First-principles data

- Si(110) covered with hydrogen except at the reacting site, band of the rock of SiH3 bonded to Si (2 modes per cell) at the reacting site after the step Si2H6(g) → Si2H5* + H* (at two bonded surface atoms (bare Ge and bare Ge)), in-plane cell area of 1.3 nm²: r2SCAN+rVV10 (remark: not checked against measurements; this method's intensities are noisy on Si and Ge, and weak ones by twofold or more; the product may have lower forms) infrared intensity (per cell, field normal to the surface) 9.3 km/mol
- amorphous SiO2 with 4.1 OH per nm², band of the O-H stretch of weakly hydrogen-bonded OH bonded to Si (one mode per cell) at the reacting site after the step O-H* + SiCl4 → O-SiCl3* + HCl, 1.5 nm² cell: DFT (PBEsol) (remark: not checked against measurements; one small patch, and a learned potential made the glass; the product may have lower forms) infrared intensity (per cell, field normal to the surface) 53 km/mol
- (0001)-oriented β-Si$_3$N$_4$ with 6.0 NH$_2$ and 6.0 NH surface species per nm², band of the N-H stretch of hydrogen-bonded NH2 bonded to two Si (the lower in wavenumber of 2 such; one mode per cell) at the reacting site before the step N-MoCl4* + NH3 → N-MoCl3(NH2)* + HCl (earlier: MoCl5 binds at N-H and loses Cl as HCl; one surface proton had also moved), in-plane cell area of 1.5 nm²: rev-vdW-DF2 (remark: not checked against measurements) infrared intensity (per cell, field normal to the surface) 13 km/mol